DFT results

PBEsol gives Ta<sub>2</sub>Ru (I4/mmm) an elastic stiffness coefficient c<sub>13</sub> of 187.9 GPa, an elastic stiffness coefficient c<sub>33</sub> of 364.3 GPa, an elastic stiffness coefficient c<sub>44</sub> of 113.8 GPa, a Poisson's ratio (Voigt–Reuss–Hill average) of 0.360, an aggregate compressional wave velocity V<sub>P</sub> of 4.785 km/s and a transverse sound velocity v<sub>t</sub> of the polycrystalline aggregate of 2.241 km/s.
r²SCAN predicts that CsSrBiBr<sub>6</sub> (P312) (-0.8% (11-20) biaxial strain) has a lowest optical phonon frequency at Γ (imaginary shown as negative) of 12.52 cm⁻¹, a direction-averaged optical dielectric constant of 2.906 and a mean long-wavelength refractive index of 1.705.
HSEsol gives IrAg<sub>5</sub> (Cmmm) a DOS within ~0.2 eV of E<sub>F</sub> of 0.298 states/eV per atom.
PET-OMat-S (machine-learned potential) gives BaP (C2/m) a cell volume per atom of 31.6 A^3/atom.
r²SCAN+SOC gives RaSnCl<sub>6</sub> (R-3) (remark: doubtful) a hole eff. mass (directional harmonic avg.) of 2.092 mₑ.
LDA gives Sr<sub>2</sub>N<sub>2</sub>Cl (C2/c) (remark: doubtful: it includes the strain energy of another functional's geometry) a formation energy per atom of -1.51 eV per atom.
vdW-DF3-opt2 gives BaCaZnBi2 (Cmc21) a cell volume per atom of 32.5 A^3/atom.
PET-OMAD-S (machine-learned potential) gives Tl<sub>2</sub>PtBr<sub>5</sub>Cl (I4mm) a cell volume per atom of 28.3 A^3/atom.
PET-MAD-S 1.6 (machine-learned potential) gives RbPbSbCl<sub>6</sub> (P312) a cell volume per atom of 35.7 A^3/atom.
MACE-MPA-0 (machine-learned potential) gives Ca4BiTe2Br (I4/mmm) (at 1.5 GPa) a cell volume per atom of 31.4 A^3/atom.
PBEsol predicts that Cs<sub>2</sub>KNaOI<sub>2</sub> (Immm) (+2.4% biaxial strain in (001), no Poisson relaxation) has a lowest optical phonon frequency at Γ (imaginary shown as negative) of 24.81 cm⁻¹, a direction-averaged optical dielectric constant of 3.198 and a mean long-wavelength refractive index of 1.788.
PBEsol gives Cs<sub>2</sub>Rb<sub>4</sub>OTe<sub>2</sub> (C2/m) (remark: doubtful) a hole eff. mass (directional harmonic avg.) of 3.583 mₑ.
PET-MAD-S 1.6 (machine-learned potential) predicts that RhCu5 (Cmmm) (+3.6% shear strain between [100] and [001]) (remark: without LO-TO splitting) has an ω<sub>max</sub>(Γ) of 257 cm⁻¹.
PET-OMat-S (machine-learned potential) predicts that Cd<sub>2</sub>SiGeP<sub>2</sub>Bi<sub>2</sub> (C2) has a formation energy per atom of 0.09 eV per atom.
QSGW predicts that NaLiMgSe<sub>2</sub> (I-4m2) has a calculated band gap E<sub>g</sub> of 3.93 eV.
LDA (VWN) gives MoAl<sub>2</sub> (Cmcm) a DOS within ~0.2 eV of E<sub>F</sub> of 0.301 states/eV per atom.
HISS predicts that In<sub>3</sub>Ga<sub>2</sub>As<sub>2</sub>Bi<sub>3</sub> (R3m) (lattice parameters set to In<sub>3</sub>Ga<sub>2</sub>As<sub>2</sub>Sb<sub>3</sub> values) has a calculated band gap E<sub>g</sub> of 0.00 eV.
PBEsol gives NaAlSe<sub>2</sub> (C2) (-2.4% strain applied along the [010] axis) (remark: without LO-TO splitting) an ω<sub>max</sub>(Γ) of 435 cm⁻¹.
HSE06 predicts that WRh2 (Cmcm) has a formation energy per atom of -0.32 eV per atom.
PET-OMAD-S (machine-learned potential) gives SrCaBiI (R3m) a formation energy per atom of -1.27 eV per atom.
HSE03+SOC predicts that Li<sub>2</sub>HgBr<sub>2</sub>I<sub>2</sub> (P1) (remark: without LO-TO splitting) has an ω<sub>max</sub>(Γ) of 331 cm⁻¹.
HSE06 predicts that Au3NbTe4 (P-43m) (-2% biaxial strain in the (110) plane) has a calculated lowest direct bandgap of 1.688 eV.
HSE06 gives HfWAu8 (Cmmm) a cell volume per atom of 17.6 A^3/atom.
PET-OMAD-S (machine-learned potential) gives CaLaAg<sub>2</sub> (Fm-3m) a cell volume per atom of 25.8 A^3/atom.